DFT results

r2SCAN gives HgInLu in P63mc a heat of formation of -0.47 eV/atom.
r2SCAN+rVV10 gives ordered Mg0.75Zn0.25Se in Pmn21 a shear modulus μ of 19 GPa and a Young's modulus of 50 GPa.
r2SCAN gives GeNi4Zn3 in I4/mmm an rms electron velocity at the Fermi level of 5.34 10⁵ m/s, a plasma frequency along the a axis of 5.30 eV, a plasma frequency ωp along b of 5.30 eV and a plasma frequency ωp along c of 7.46 eV.
r2SCAN+U, with independent particles gives NiO18V11 in P1 a film k at 193 nm of 1.10 and a n_film(193 nm) of 2.62.
r2SCAN, for the best-conducting or the mean polarisation gives Al3Ir in P63/mmc (wavelength: 633, thickness: 10) (remark: above a zero of ε1 at 0.76 eV that is too damped to count) a lowest plasmon energy ħω_p (highest-conductivity or averaged polarization) of 19.68 eV.
r2SCAN+U+rVV10, with HSE06's ε∞ predicts that MoO6V3 in R3 has a largest squared coupling factor of the longitudinal thickness mode of 0.6 %, a piezoelectric voltage coefficient g33 along the direction of its maximum of 12.3 mV m/N, a maximum energy harvesting figure of merit e31,f²/ε of 0.2 GPa and a max. thickness-shear k² of 0.5 %.
r2SCAN gives La3GaO6 in Cmc21 a largest eigenvalue of κ_lat (r2SCAN, phonon BTE, T = 300 K) of 4.18 W/m·K.
r2SCAN predicts that CuHg3Se4 in I-42m has a heat of formation of -0.21 eV/atom.
r2SCAN predicts that C4MgSc3 in Immm has a heat of formation of -0.46 eV/atom.
r2SCAN predicts that Ba2F2Fe2OS2 in I4/mmm has a compression modulus of 75 GPa.
HSEsol predicts that La2N3Si in Cmce has a mean atomic volume of 14.4 Å^3/atom.
r2SCAN predicts that Ti3VMo in R3m has a mean atomic volume of 16.2 Å^3/atom.
Boltzmann transport at a constant relaxation time (r2SCAN's bands fitted to HSE06's, with spin-orbit coupling) gives Cs2Ti4O9 in C2/m a (S²σ)_max for electron doping (CRTA, τ = 10 fs, T = 600 K) of 7.3 μW/(cm K²), an n-type PF_max (best axis, 600 K, τ = 10 fs) of 21.4 μW/(cm K²), a (S²σ)_max for hole doping (CRTA, τ = 10 fs, T = 600 K) of 5.5 μW/(cm K²), a best-axis power factor S²σ at optimal hole doping at 600 K for a relaxation time of 10 fs of 11.8 μW/(cm K²), an electron transport effective mass at 600 K and a carrier density of 10²¹ cm⁻³ of 5.07 m₀ and a CRTA Seebeck coefficient α at an n-type doping level of 10²¹ cm⁻³ and 600 K of -74.2 μV K⁻¹.
r2SCAN+DMFT at 600 K with a fixed double counting, paramagnetic, with an assumed rate for phonons gives CoRu4Si in P4/mmm (remark: with mostly assumed scattering) a DMFT-calculated specific electrical resistance at 600 K of 29 μΩ·cm.
r2SCAN predicts that HgNbTi2 in P4/mmm has a maximum atomic magnetic moment μ_max of 0.85 μ_B, a volume magnetization μ0M of 0.00 T, an abs((N_↑ − N_↓)/(N_↑ + N_↓)) at EF of 0.00 % and an E(lowest non-FM order) − E(FM) of -18 meV per magnetic atom.
r2SCAN predicts that Ca2CuGe4Ru3 in P-4m2 (remark: the magnetic order is undecided) has a maximum atomic magnetic moment μ_max of 0.24 μ_B, a volume magnetization μ0M of 0.00 T, an abs((N_↑ − N_↓)/(N_↑ + N_↓)) at EF of 0.00 % and an E(lowest non-FM order) − E(FM) of -1 meV per magnetic atom.